DFT results

r2SCAN-D4/SMD//B3LYP-D4 predicts that Si–Si bond scission by HF₂⁻ in water for the silicon model cluster SiHF₂–SiH₃ (3 added explicit waters, c(etchant) = 1 mol/L, along the associative path) (remark: this method missed its lab check) has a Gibbs energy barrier at 25 °C (largest rise from the reactants or any minimum reached first) of 56.1 kJ/mol and a log10 of the Eyring rate per bond in s⁻¹ (25 °C, 1 mol/L of etchant) of 3.0.

HSE gives a V_O–N complex near the a-Al₂O₃/bixbyite In₂O₃(001) interface (in the bixbyite In₂O₃ region, d = 2.4 Å from interface 1) (remark: one site in one model; this method missed its lab check) an isotropic N-14 hyperfine coupling of the atom with the most spin (charge state +3) of 21.9 MHz.

PBEsol (partly with r2SCAN force constants) + T-matrix and Boltzmann transport predicts that Bi_Ga in GaN (direction-averaged value for charge-neutral defects) (remark: the same calculation in r2SCAN missed its lab check) has a lattice thermal conductivity at 300 K (1e17 defects/cm³) of 222 W/(m K), a lattice thermal conductivity at 300 K (1e18 defects/cm³) of 208 W/(m K), a lattice thermal conductivity at 300 K (1e19 defects/cm³) of 162 W/(m K) and a lattice thermal conductivity at 300 K (1e20 defects/cm³) of 77.2 W/(m K).

binary-encounter-Bethe (BEB) theory on Hartree-Fock orbitals with an ωB97M-V threshold predicts that gaseous IrF(CO) (name: carbonylfluoroiridium) (remark: not checked against measurements; Hartree-Fock's electronic state may differ from DFT's) has an electron-impact ionization rate coefficient (Maxwellian electrons, kT = 2 eV) of 1.4e-16 m³/s, an electron-impact ionization rate coefficient (Maxwellian electrons, kT = 3 eV) of 1.3e-15 m³/s, an electron-impact ionization rate coefficient (Maxwellian electrons, kT = 5 eV) of 9e-15 m³/s and an electron-impact ionization rate coefficient (Maxwellian electrons, kT = 10 eV) of 5.2e-14 m³/s.

HSE predicts that Te_O in alpha-quartz SiO₂ (P3₂21, No. 154) (most stable configuration of each charge state) (remark: the supercell may bias an open shell's anisotropy; not checked against measurements) has a change in formation energy at a hydrostatic volume change of -1.5% (charge +1, Fermi level at the valence band top) of 108 meV, a change in formation energy at a hydrostatic volume change of +1.5% (charge +1, Fermi level at the valence band top) of -94 meV, a change in formation energy at -2% biaxial strain in the (001) plane (charge +1, Fermi level at the valence band top) of 283 meV, a change in formation energy at +2% biaxial strain in the (001) plane (charge +1, Fermi level at the valence band top) of -207 meV, a change in formation energy at -1% strain under uniaxial stress along [100] in the most favourable orientation (charge +1, Fermi level at the valence band top) of 39 meV and a change in formation energy at +1% strain under uniaxial stress along [100] in the most favourable orientation (charge +1, Fermi level at the valence band top) of -98 meV.

HISS predicts that an N vacancy near the interface of Si3N4 on Si(001) (3.3 Å into the amorphous Si3N4 from interface 2, at a site bonded to 3 Si) (remark: one site in one model; shallow levels aren't counted) has a stable charge with the Fermi level at the VBM of Si of 0.00 e and a stable charge with the Fermi level at the CBM of Si of -1 e.

transition-state theory on rev-vdW-DF2//r2SCAN+rVV10 gives the ligand transfer F* + Zn(CH3)2 → CH3* + ZnF(CH3), which hands CH3 to a top Hf atom (originally bonded to 5 F and 1 O) on am-HfO₂ with 6.7 F per nm² of surface (A = 1.19 nm² per surface cell) (remark: r2SCAN+rVV10 missed its lab check on barriers; a higher saddle may lie on the way; a lower path may exist; one patch of a glass that a learned potential made; the barrier may be largely the molecule's release from another site; the products lie above the transition state; the surface is metastable, as it has a lower form) a log10 of the rate of crossing the barrier in s⁻¹ (from the gas at 1 Torr, per free site, 150 °C) of -6.2, a log10 of the rate of crossing the barrier in s⁻¹ (from the gas at 1 Torr, per free site, 250 °C) of -4.7, a log10 of the rate of crossing the barrier in s⁻¹ (from the gas at 1 Torr, per free site, 350 °C) of -3.7, a log10 of the rate constant of crossing the barrier in s⁻¹ (from the adsorbed state, 150 °C) of -1.0, a log10 of the rate constant of crossing the barrier in s⁻¹ (from the adsorbed state, 250 °C) of 1.8 and a log10 of the rate constant of crossing the barrier in s⁻¹ (from the adsorbed state, 350 °C) of 3.6.

transition-state theory on r2SCAN+rVV10 gives MoO2Cl2 adsorbed on a full inhibitor layer of acetylacetone (enol) (bound by Hacac → C5H7O2* + ½ H2; 2.5 per nm²), less one molecule per cell, on clean (0001) facet of Ru (1.57 nm² surface unit cell, gas-phase pressure of 10 Pa) (remark: not checked against measurements; with estimated vibrations) a log10 of the equilibrium fractional coverage by the intact molecule, ignoring reactions (400 °C) of 0.0.

r2SCAN+rVV10 predicts that one Al atom on free-standing graphene with a single C vacancy whose 3 rim atoms are replaced by N (where it lands) (remark: this method missed its lab check) has a distance from the sheet's mid-plane of 1.15 Å.

PBEsol ΔSCF on r2SCAN+rVV10 geometries gives a Cl atom (bonded to Si; Cl-Si 2.36 Å; one of 2 alike) of intact adsorbed SiMeCl3 on amorphous Al2O3 with 7.2 OH per nm² (coverage 0.90 per nm²) (remark: not checked against measurements; one small patch, and a learned potential made the glass; the surface is metastable, as it has a lower form; at best metastable, as a reacted form is lower; a bond of the surface opens) a core-level Cl 2p3/2 binding-energy shift (relative to Cl bonded to Si in gaseous SiMeCl3) of -3.10 eV.

optB88-vdW//r2SCAN+rVV10 predicts that an inhibitor layer of acetic acid (bound by AcOH + OH* → C2H3O2* + H2O) on native oxide of Co metal (wurtzite CoO(0001) model, 5.7 bridging OH groups per nm²) (slab cell with a surface area of 1.40 nm²) (remark: r2SCAN+rVV10 missed its lab check on layers' densities and losses; this method nearly closes the oxide's gap) has a saturation coverage (until sites run out or further molecules gain over 1.0 eV less than the first) of 5.7 molecules per nm².

ωB97M-V//ωB97X-D3(BJ) gives the gas-phase dissociative ionization e⁻ + SiH3(vinyl) → SiH2(vinyl) + H⁺ + 2 e⁻ (remark: not checked against measurements) a thermochemical threshold energy at 0 K of 17.31 eV.

r2SCAN-D4//ωB97X-D3(BJ) predicts that the reactant complex of the gas-phase reaction HfI4 + Si(OH)(NH2)3 → Hf(OSi(NH2)3)I3 + HI (singlet; second reactant: a molecular model of a silanol on nitride; surface modeled: silicon nitride) (remark: not checked against measurements) has an enthalpy at 298 K relative to the separated reactants of -120.6 kJ/mol.

r2SCAN-D4//ωB97X-D3(BJ) predicts that the gas-phase bond fission of WH₂Cl₂ yielding WHCl₂ + H (remark: not checked against measurements) has a bond dissociation energy at 0 K of 2.97 eV.

LC-ωPBE-D3(BJ)/SMD//B3LYP-D4 predicts that aqueous-phase Ge–H bond breaking by F⁻ attack on a Ge(GeH₃)₃–H cluster representing germanium (reactants plus 3 explicit H2O, etchant conc. 1 M, direct non-adduct route) (remark: this method missed its lab check) has a Gibbs energy of the reactant complex relative to the separated reactants (25 °C) of 33.5 kJ/mol, a Gibbs energy of the transition state relative to the separated reactants (Ge-F forms, Ge-H breaks and H transfer, 25 °C) of 183.6 kJ/mol and a Gibbs energy of the product complex relative to the separated reactants (25 °C) of 78.5 kJ/mol.

transition-state theory with Eckart tunneling on r2SCAN-D4//ωB97X-D3(BJ) predicts that the gas-phase addition of SiH₄ to WO₂Cl₂ to form WO(SiH₃)(OH)Cl₂ (remark: not checked against measurements; may be far slower at low pressure) has a log10 of the rate constant in cm³ molecule⁻¹ s⁻¹ (100 °C, high-pressure limit) of -34.2, a log10 of the rate constant in cm³ molecule⁻¹ s⁻¹ (200 °C, high-pressure limit) of -29.9, a log10 of the rate constant in cm³ molecule⁻¹ s⁻¹ (300 °C, high-pressure limit) of -26.9 and a log10 of the rate constant in cm³ molecule⁻¹ s⁻¹ (400 °C, high-pressure limit) of -24.8.

optB88-vdW//rev-vdW-DF2 predicts that adsorbed MoO₂(C₂H₄)Br on Mo(110) (remark: the same calculation in rev-vdW-DF2 missed its lab check) has a formation energy (against Mo(s), HBr(g), CH4(g), H2O(g) and H2(g)) of -3.32 eV.

scalar-relativistic CCSD(T) gives the Ni + Nb system (two neutral atoms in free space) (lowest state found, referenced to the free atoms) (remark: not checked against measurements) an interaction energy (1.6 Å apart) of 2.404 eV and an interaction energy (1.8 Å apart) of -0.023 eV.

HSE06 on r2SCAN geometries gives the 4H polytype of SiC (P6₃mc) with antimony substituted for 6.25% of its carbon atoms (3.0×10²¹ dopants per cm³) (charge-neutral periodic doping, hexagonal site bonded to 4 silicon atoms, cell fixed to the undoped r2SCAN lattice, dopant site symmetry 3m, no spin-orbit interaction) (remark: not checked against measurements; another form is close in energy, and other methods may prefer it; the valence band edge is ill-defined) a calculated mean energy of the second-lowest minority-spin Sb p level in the gap (above the valence band edge) of 1.42 eV, a calculated bottom of the second-lowest minority-spin Sb p level in the gap (above the valence band edge) of 1.41 eV, a calculated top of the second-lowest minority-spin Sb p level in the gap (above the valence band edge) of 1.46 eV, a filling of the second-lowest minority-spin Sb p level in the gap of 100 % and a share on Sb of the second-lowest minority-spin Sb p level in the gap of 46 %.

ωB97M-V//ωB97X-D3(BJ) gives the gas-phase dissociation TiCpF⁻ → TiCp⁻ + F (remark: not checked against measurements; a ground state's spin is unsure) a dissociation energy at 0 K of 6.50 eV.

ωB97M-V without VV10//ωB97X-D3(BJ) gives gaseous AlF3 (name: aluminium trifluoride) a dipole moment of 0.01 D.

PBEsol on r2SCAN+rVV10 geometries predicts that (Al, H) co-doped anatase TiO₂ (1 Al_Ti + 1 H_i in 8 f.u.) (relaxed to zero stress, lowest-energy configuration sampled, SG P1, axes as in ideal anatase, a ≤ b) (remark: this method missed its lab check) has an optical permittivity along a of 6.36, an optical permittivity along b of 6.20 and an optical permittivity along c of 5.68.

rev-vdW-DF2 predicts that SiCl adsorbed on Ni-terminated δ-Ni2Si(100) (axes b < a < c) has a shortest bond from adsorbate Si to surface Ni of 2.35 Å, a shortest bond from adsorbate Si to surface Si of 2.44 Å and a Si-Cl bond length within the adsorbate of 2.08 Å.

RPBE//rev-vdW-DF2 gives the reaction C2H4* → CH2CH* + H* on Mo/N-terminated β-Mo2N(001) an activation barrier from the adsorbed reactant of 0.59 eV and an energy of the transition state relative to the gas-phase reactant of 0.10 eV.